Crystal	Symmetry	Theory	Static dielectric constant
Ca1 F1 N1 Sr1	R3m	r2SCAN+rVV10	17.6
As1 Cu1 I1 La1	P-3m1	r2SCAN	12.4